Computed values

Crystal	Space group	System	lab value	Method	Remark	E_surf [J/m²]
MgPtO₂	R-3m	(11-20) face, 4.5 Å film	-	PBE	-	0.92
Na₆SiTe	P-6m2	(11-20) face, 8.0 Å film	-	PBE	-	0.28
corundum-type V2O3	R-3c	(0001) surface, 4.8 Å film	-	PET-OMat-S (machine-learned potential)	-	1.31
beta-Si₃N₄	P6₃/m	(0001) face, 7.3 Å film	Si3N4 (phase not stated): mean surface energy = 1.8 J/m² (clean powder surface)	PBE	doubtful: it includes the strain energy of another functional's geometry	2.72
Ag₂O₃	Fdd2	(010) face, 9.6 Å film	-	MACE-MPA-0+D3(BJ) (machine-learned potential)	-	1.08
zinc-blende GaN	F-43m	(110) surface, 9.6 Å film	-	MACE-MPA-0 (machine-learned potential)	-	1.54
rock-salt TiN	Fm-3m	(001) surface, 14.9 Å film	-	MEAM (force field)	-	1.30
TaNbAsP	Imm2	(010) face, 5.1 Å film	-	PBE	doubtful: it includes the strain energy of another functional's geometry	2.57
TaW2N3	P-62m	(10-10) surface, 8.6 Å film	-	PBEsol	-	2.23
Al	-	(111) face, 16.2 Å film	Al (Fm-3m): mean surface energy = 1.14 J/m² (in ultra high vacuum or helium)	SevenNet-0 (machine-learned potential)	-	0.59
CaGa₂C₂	P2/m	(110) face, 5.1 Å film	-	PET-OMat-S (machine-learned potential)	-	0.23
Au	I4/mmm	(001) face, 7.2 Å film	Au (Fm-3m): mean surface energy = 1.41 J/m² (near melting point)	PBEsol	-	1.41